Simulation summary

Crystal; Symmetry; lab value; Functional; Result
Y4InSe3; R-3m, rhombohedral; -; DFT (r2SCAN); "density 5.80 g/cm³; energy above competing phases 33 meV/atom; cohesive energy 4.96 eV/atom; states at Fermi level 0.45 per eV per atom"
InV3O9; C2/c, monoclinic; -; r2SCAN+U; "density 3.14 g/cm³; energy above competing phases 3 meV/atom"
Pr2CF2; P-3m1, trigonal; -; rev-vdW-DF2; "density 6.38 g/cm³; energy above competing phases 4 meV/atom"
AgGe3Te4; Pm, monoclinic; -; DFT (r2SCAN); "density 6.55 g/cm³; energy above competing phases 50 meV/atom; cohesive energy 2.97 eV/atom; states at Fermi level 0.36 per eV per atom"
Ca4ZnO5; I4, tetragonal; -; DFT (r2SCAN); "density 3.90 g/cm³; energy above competing phases 61 meV/atom; cohesive energy 5.24 eV/atom"
Ho5ZnSe4; I4/m, tetragonal; -; DFT (r2SCAN); "density 8.47 g/cm³; energy above competing phases 0 meV/atom; states at Fermi level 0.29 per eV per atom"
BaSbTe3; P2_12_12_1, orthorhombic; -; r2SCAN+rVV10; "density 6.00 g/cm³; energy above competing phases -21 meV/atom; cohesive energy 3.44 eV/atom"
chalcopyrite MgSnP2; -; -; DFT (r2SCAN); "density 3.40 g/cm³; energy above competing phases -10 meV/atom; cohesive energy 3.35 eV/atom"
CrPTe3; C2/m, monoclinic; -; r2SCAN+rVV10; "density 5.65 g/cm³; energy above competing phases 84 meV/atom; cohesive energy 3.13 eV/atom"
4H-BaMnO3; P6_3/mmc, hexagonal; BaMnO3 (β, hexagonal, P63/mmc): density = 6.11 g/cm³ (X-ray density); r2SCAN+U; "density 6.26 g/cm³; energy above competing phases 10 meV/atom"
LaIn3S6; P2_1/m, monoclinic; LaIn3S6 (orthorhombic, Pbam): density = 4.1 g/cm³ (directly measured density); r2SCAN+rVV10; "density 5.03 g/cm³; energy above competing phases 17 meV/atom; cohesive energy 4.27 eV/atom"
Ga2SeS; P-3m1, trigonal; -; r2SCAN+D4; "density 4.50 g/cm³; energy above competing phases 11 meV/atom"